Simulation summary

## a shorted capacitor of wurtzite Zn0.67Mg0.33O (0001) between C-ended TiC(111) electrodes, 8 cation planes thick, ordered alloy with zigzag chains of the rarer cation, rock-salt TiC strained to fit the film, single domain, planes counted from the interface that the polarization points away from
r²SCAN+rVV10 results
remark: not checked against measurements; the electrode is strained by up to 6.1%; an electrode reconstructed; an interface reacted
layer-averaged cation Bader charge (cation layer 7): 1.30 e
layer-averaged cation Bader charge (cation layer 8): 1.00 e

## wurtzite-phase Al₀.₆₇Sc₀.₃₃N (0001) layer between two grounded Ti-terminated TiN (111) contacts, 8 cation planes thick, ordered alloy with zigzag chains of the rarer cation, rock-salt TiN strained to fit the film, abrupt single-domain model, polarized from bottom to top, with one added N atom in the layer of cation plane 7 from the bottom, one per 55 Å², neutral cell, planes counted from the interface that the polarization points away from
r²SCAN+rVV10 results
remark: not checked against measurements; the electrode is strained by up to 5.6%; the defect may be spread over several sites
layer-averaged cation Bader charge (cation layer 7): 2.22 e
layer-averaged cation Bader charge (cation layer 8): 1.71 e

## a shorted capacitor of polar (Pca21) ZrO2 (001) between Zr-ended ZrB2(0001) electrodes, 8 cation planes thick, AlB2-type ZrB2 strained to fit the film, abrupt single-domain model, polarization counted from cubic fluorite, planes counted from the interface that the polarization points away from
r²SCAN+rVV10 results
remark: not checked against measurements; the film became distorted at an interface
layer-averaged cation Bader charge (cation layer 7): 2.46 e
layer-averaged cation Bader charge (cation layer 8): 2.12 e

## zero-bias MIM junction of FE HfO₂(001) (Pca2_1) with Zr(0001) on both sides, 8 cation planes thick, hcp Zr strained to fit the film, abrupt single-domain model, polarization counted from cubic fluorite, planes counted from the interface that the polarization points away from
r²SCAN+rVV10 results
remark: not checked against measurements; the electrode is strained by up to 7.1%; an electrode reconstructed
layer-averaged cation Bader charge (cation layer 7): 2.64 e
layer-averaged cation Bader charge (cation layer 8): 1.80 e

## parallel-plate capacitor of wurtzite-type AlN(0001) with both W(110) plates grounded, 8 cation planes thick, bcc W strained to fit the film, abrupt single-domain model, polarized from bottom to top, with one N vacancy in the layer of cation plane 3 from the bottom, one per 42 Å², neutral cell, planes counted from the interface that the polarization points away from
r²SCAN+rVV10 results
remark: not checked against measurements
layer-averaged cation Bader charge (cation layer 7): 2.39 e
layer-averaged cation Bader charge (cation layer 8): 2.18 e